Calculated properties

| Formula | Symmetry | System | Method | Remark | Result |
|---|---|---|---|---|---|
| a-InGaZnO4 at a low density of 5.53 g/cm³ | - | O vacancy holding one H (charge +1) | r²SCAN | not checked against measurements; a learned potential made the glass; with the core hole its sign may differ; some sites aren't minima in HSE06; some sites include a lasting rearrangement of the glass | O 1s initial-state core-level shift, 1σ across 24 sites, per-site mean over O within 4 Å of the defect, relative to the same atoms without the defect 0.12 eV |
| gaseous Ge(hmds)(OH) | - | name: (bis(trimethylsilyl)amido)(hydroxo)germanium | ωB97M-V without VV10//ωB97X-D3(BJ) | not checked against measurements | electronic contribution to the mean static polarizability 24.4 Å^3 |
| gaseous ZrH(iPr)3 | - | name: hydridotriisopropylzirconium | ωB97M-V//ωB97X-D3(BJ) | - | carbon 2p content of the orbital vacated by vertical electron removal 61 %; hydrogen 1s content of the orbital vacated by vertical electron removal 16 %; zirconium 4d content of the orbital vacated by vertical electron removal 14 %; zirconium 5s content of the orbital vacated by vertical electron removal 5 %; RMS radius of the vertically ionized orbital 2.0 Å |
| the reaction SiH2Cl2* → SiH2Cl* + Cl* on Si-terminated C54-TiSi2(111) precovered with 5.9 I per nm² | - | 1.36 nm² cell | rev-vdW-DF2 | the layer has a lower arrangement that the search missed; the surface itself rearranges; counts from the reactant's rearranged layer; the saddle is mainly another motion than the bond's breaking | silicon-chlorine distance in the activated complex (bond being broken) 3.27 Å; modulus of the imaginary harmonic frequency of the transition structure on a rigid slab 57 1/cm; net charge on the adsorbate at the saddle point (Bader partitioning) -0.86 e; zero-point vibrational energy correction to the forward reaction barrier -0.05 eV |
| an O vacancy with added NH near the interface of Al2O3 on Al0.25Ga0.75N(0001) | - | 0.8 Å into the amorphous Al2O3 from interface 1, the Ga face, (0001), of Al0.25Ga0.75N against Al2O3 | HISS | one site in one model; a nearby site is lower; a lower state of another sort isn't counted; a lower structure may be missing; not checked against measurements | passivation reaction energy (negative = exothermic) with N2 and H2 molecules as reservoirs, EF at mid-gap of Al0.25Ga0.75N -1.63 eV; passivation reaction energy (negative if exothermic) from NH3, releasing H2 (Fermi level at mid-gap of Al0.25Ga0.75N) -0.40 eV |
| Ru solute at the Σ13(320)[001] symmetric tilt grain boundary of fcc Cu | - | Cu-site substitution, solute areal density 4.34 nm⁻² | LDA + Landauer transport | the same calculation in r2SCAN missed its lab check on pure metals' clean boundaries; what a magnetic solute adds depends strongly on the functional; the functionals differ on the solute's moment; may not be converged; its magnetic state is unsure | impurity-induced excess boundary resistance (resistance × area) 0.469 fΩ m²; RA product 0.583 fΩ m²; mean reflection coefficient for electrons 40.6 %; area-normalised Landauer conductance, G/A 0.6957 ×10¹⁵ S/m² |
| silver | #225 | self-supporting film (orientation (111), thickness 1.19 nm), thickness: 5 atomic layers, top-side adsorbate: ordered N at 6.9 atoms/nm², temperature: 300 K, transport direction: [10-1] | RPBE on rescaled r2SCAN geometries | not checked against measurements; functionals differ widely on its moments | ballistic electrical conductance per unit width with a rigid -0.2 eV shift of the Fermi level 8.14 G₀/nm; ballistic electrical conductance per unit width with a rigid -0.1 eV shift of the Fermi level 7.78 G₀/nm; ballistic electrical conductance per unit width with a rigid +0.1 eV shift of the Fermi level 8.16 G₀/nm; ballistic electrical conductance per unit width with a rigid +0.2 eV shift of the Fermi level 8.33 G₀/nm |
| beta-silicon nitride | - | magnesium-titanium pair (Mg(Si)–Ti(Si)), charge -1, spin 1/2, about C1 symmetry, nucleus: N with 2 Si at 1.74 Å and 1 Mg at 2.02 Å, with the most spin | PBEsol on HSE06 geometries | - | a_iso(¹⁴N) 13.2 MHz; ¹⁴N dipolar HFCC A_dip (A∥ = A_iso + 2A_dip) 25.8 MHz; ¹⁴N nuclear quadrupole coupling constant 3.25 MHz; spin-up minus spin-down electron count in the atom's Voronoi cell 0.538 electrons |
| outdiffusion of nitrogen at the IrSi(011) surface with Si termination | - | lattice parameters ordered b < a < c, most weakly bound atom from the N adlayer of 5.1 atoms nm⁻² (4 per cell), remaining adatoms untouched on the surface, moving from its lowest-energy site at 2.15–4.3 Å depth to its lowest-energy site at 0–2.15 Å depth | r2SCAN+rVV10 on rescaled rev-vdW-DF2 geometries | not checked against measurements; the layer reconstructs the surface, and other reconstructions may be lower; a whole plane shifted sideways, so it may depend on the slab's size | overall barrier height excluding zero-point energy 2.10 eV |
| adsorbed MeCpPtMe3 on an adsorbate-free Al(111) surface | - | non-dissociative adsorption, θ = 0.91 nm⁻² | rev-vdW-DF2 | the same calculation in r2SCAN+rVV10 missed its lab check; at best metastable, as a reacted form is lower in r2SCAN+rVV10 | E_ads (negative for stable adsorption) -0.61 eV |
| wurtzite Al0.75Sc0.25N with Hf on 2.08% of the cation sites and C on 2.08% of the anion sites | - | stress-free, one quasi-random Al35Sc12HfCN47 cell, uniform polarization reversal through the layered hexagonal structure | PBEsol | the same calculation in r2SCAN+rVV10 missed its lab check; real films switch at far lower fields | Ec,int from the path's maximum slope, forward direction 11.6 MV/cm; intrinsic coercive field from the maximum slope of the switching path, backward 12.2 MV/cm |
| InF3(01-12) surface | - | ligand transfer F* + HCl → Cl* + HF, which hands Cl to a top In atom (originally bonded to 6 F), A = 1.17 nm² per surface cell | rev-vdW-DF2//r2SCAN+rVV10 | r2SCAN+rVV10 missed its lab check on barriers; a more strongly bound state lies off this path | effective barrier including desorption, defined as the largest rise from any state to a later state 0.62 eV |
| activated complex through which HBr oxidatively adds to W(CO)5 in the gas phase to yield WHBr(CO)5 | - | step 2 of the 2-step singlet mechanism | ωB97X-D3(BJ) | - | Br–H distance (bond broken in the reaction) 1.72 Å; Mayer bond order of the Br–H bond broken in the reaction 0.42; separation of the tungsten and bromine atoms between which the reaction forms a bond 2.71 Å; Mayer bond index of the W-Br bond that the reaction creates 0.52; separation of the tungsten and hydrogen atoms between which the reaction forms a bond 1.82 Å; Mayer bond index of the W-H bond that the reaction creates 0.44 |
| thermal ALD of MoSi2 on Si-terminated hexagonal MoSi2(10-11) from Mo((CH3)3CN)2(N(CH3)2)2, then SiH3N(CH3)2 | - | doses: 10 Pa for 2 s then 100 Pa for 10 s, with 5 s purges | a mean-field microkinetic model on rev-vdW-DF2 (worse than guessing on published processes) | this model missed its lab check; growth from the precursor alone may be false; the model has no sink for the precursor's carbon, so any that stays limits growth; saturation is unsure, as dense layers rebuild the surface; no growth of MoSi2, with solid Si3N4 favoured; that may be false, as this functional puts deposition too far uphill | net per-cycle Mo growth at 100 °C 0.00 atoms/nm²; net per-cycle Si growth at 100 °C 0.00 atoms/nm² |
| monoclinic hafnium oxide | - | calcium-tantalum pair (Ca(Hf)–Ta(Hf)), charge 0, spin 1/2, about C1 symmetry, nucleus: Hf with 7 O at 2.03 to 2.23 Å, 3.2 Å from the atom with the most spin | DD-PBE0 on HSE06 geometries | this charge is never the stable one | spin-up minus spin-down electron count in the atom's Voronoi cell -0.003 electrons |
| homogeneous gas-phase silylation step Mo(CH2CHCH2)4 + Si2H6 → Mo(CH2CHCH2)3(SiH3) + SiH3CH2CHCH2 | - | - | ωB97M-V//ωB97X-D3(BJ) | not checked against measurements | enthalpy change of the reaction at 298 K -1.9 kJ mol⁻¹; Gibbs free energy change for the reaction at 100 °C and 1 bar -24.7 kJ mol⁻¹; Gibbs free energy change for the reaction at 200 °C and 1 bar -29.9 kJ mol⁻¹; Gibbs free energy change for the reaction at 300 °C and 1 bar -34.8 kJ mol⁻¹; Gibbs free energy change for the reaction at 400 °C and 1 bar -39.5 kJ mol⁻¹ |